First-principles data

HSE06 ΔSCF on r2SCAN+rVV10 geometries gives a surface O atom (bonded to 3 Al; 3.2 Å below the adsorbate-free surface's top heavy atom) beside reacted HF (split into F (on Al) and H (on O)) on bare amorphous Al2O3 (coverage 0.90 per nm²) (remark: its lab check passed, but had no case like this; one small patch, and a learned potential made the glass; other products may be lower) an O 1s core-electron binding energy (CEBE) from the adsorbate-free substrate's vacuum level on a scale anchored to one measured line of 537.05 eV and an O 1s binding energy shift relative to the substrate peak of 0.22 eV.
HSE06 on r2SCAN geometries gives a Ga atom (bonded to 4 O; 3.11 Å from the defect) at interstitial H (charge -1; as H on metal; nearest metals Ga at 1.6 Å, Zn at 2.1 Å, Ga at 2.6 Å, Zn at 2.7 Å and Ga at 3.1 Å) in amorphous 1:1:2 indium-gallium-zinc oxide (remark: such values missed their lab check; a learned potential made the glass; usually not the lowest form at this charge; the sign means little, as η is near 1) a quadrupole interaction constant C_Q of the ⁷¹Ga nucleus of -14.0 MHz.
ωB97M-V/SMD//B3LYP-D4 predicts that the second transition state in the aqueous cleavage of the P-O bond of PO(OH)2-OPO(OH)2 (a cluster model of phosphosilicate glass) by F⁻ (3 further explicit waters, etchant at 1 mol/L, associative path; at this point: P-O breaks and 2 H transfers) has a P-O Wiberg bond order (bond to the leaving group) of 0.26, an IAO atomic charge at the P centre of 2.27 e and a net atomic charge of the leaving O from IAO population analysis of -1.05 e.
rev-vdW-DF2 on r2SCAN+rVV10 geometries predicts that Mo/h-BN free-standing monolayer with a pentagon-heptagon grain boundary, tilt angle 21.8°, homoelemental N-N bonds (one Mo atom) (remark: the same calculation in r2SCAN+rVV10 missed its lab check) has an E<sub>sheet</sub> + E<sub>free</sub> atom − E<sub>sheet</sub>+atom at the most stable site of 2.11 eV and an energy of the most strongly bound site measured from the adatom state on the pristine sheet of -1.85 eV.
PBEsol ΔSCF on r2SCAN+rVV10 geometries predicts that an O atom (bonded to C, and to Hf of the surface) of intact adsorbed EtCOOH on amorphous HfO<sub>2</sub> bearing 6.7 OH groups per square nanometer (adsorbed at an areal density of 0.84/nm²) (remark: its lab check passed, but had no case like this; one small patch, and a learned potential made the glass) has an O 1s core-electron binding energy (CEBE) from the adsorbate-free substrate's vacuum level on a scale anchored to one measured line of 537.28 eV and an O 1s binding energy shift relative to the substrate peak of 2.76 eV.
r2SCAN+rVV10 gives a top Hf atom (originally bonded to 6 F) carrying 1 OCH3 (the surface has 1 F fewer) on HfF<sub>4</sub>(100) (simulation cell with a 1.52 nm² cross-section parallel to the surface) a Hf Bader charge of 2.84 e, a Σq_Bader over the ligands of -0.51 e, an outward atomic displacement of Hf of 0.02 Å, a minimum Hf-surface bond length of 2.03 Å and a number of bonds anchoring the hafnium atom to the surface that remain of 5.
HSE06 on r2SCAN geometries (VASP) gives Si substituting for Ga at the (111) coherent twin boundary in cubic GaP (F-43m, #216) (rotational twin, +1 charge state, energy zero at its bulk site on the lower-energy side of the polar interface) (remark: not checked against measurements; uncertain by about 0.005 eV from the potential step across the fault) a site energy at 1.2 Å from the fault center toward the anion face (hexagonal stacking) of 0.017 eV and a site energy ΔE in a cubic stacking environment, 2.0 Å from the centre of the planar defect towards the cation-terminated face of -0.012 eV.
r2SCAN on r2SCAN+rVV10 geometries gives intact adsorbed Ru(EtCp)2 on Ir(111)-(2×2) with 0.25 ML of O in fcc sites (adsorbed at an areal density of 0.98/nm²) (remark: partly dissociated, with a bond stretched by over 18%) an adsorbate-modified work function of 3.70 eV.
RPBE//rev-vdW-DF2 predicts that AlHF<sub>2</sub>* → AlF<sub>2</sub>* + H* on Al/Rh-terminated RhAl(110) (remark: this method puts whole depositions too far uphill) has a reaction energy at infinite separation of the adsorbed species of 0.00 eV.
optB88-vdW//r2SCAN+rVV10 predicts that the reaction [C2H3O2]* + Ta(NMe2)5 → NMe2* + [C2H3O2]Ta(NMe2)4 (Ta(NMe2)5 = pentakis(dimethylamido)tantalum) at a full inhibitor layer of acetic acid (bound by AcOH + OH* → C2H3O2* + H2O; 3.4 per nm²) on amorphous SiO<sub>2</sub> surface bearing 4.1 OH groups per nm² (cell footprint 1.45 nm²) (remark: not checked against measurements; one patch of a glass that a learned potential made; the slab has a lower form) has a reaction energy with the products still adsorbed, referenced to the separated reactants of -1.84 eV and a ΔE<sub>rxn</sub> (separated reactants → separated products) of -0.79 eV.
HSE06 predicts that an extra O atom at an interstitial site in a stack of monoclinic HfO<sub>2</sub>(010) between Pt(111) electrodes (at interface 2, 1.9 Å away from the last atomic plane of the electrode, 9.4×10¹³ cm⁻²) (remark: one site in one model; run without spin) has a change in the electrode's Bader electron count caused by the defect of -0.90 and a Bader charge on O of -1.15 e.
HSE06-D3//r2SCAN+rVV10 gives SF4 adsorbed on bare anatase TiO2(101) (coverage 0.86 per nm², reacted: split into SF3 (on O) and F (on Ti), 1 S-F bond opened) (remark: not checked against measurements) a reactive adsorption energy from the gas (negative if exothermic) of -1.10 eV.